* InGaZnO$_4$ in the amorphous phase, O atom (bonded to 1 In, 1 Ga and 1 Zn; 3.83 Å from the defect) at interstitial H (charge -1; as H on metal; nearest metals In at 1.9 Å, In at 2.0 Å, Ga at 3.2 Å, Ga at 3.3 Å and Ga at 3.4 Å): r2SCAN meta-GGA (remark: such values missed their lab check; a learned potential made the glass; usually not the lowest form at this charge; includes a lasting rearrangement of the glass; the sign means little, as η is near 1) ¹⁷O quadrupolar coupling constant C_Q -4.86 MHz, quadrupolar asymmetry parameter η$_Q$ 0.94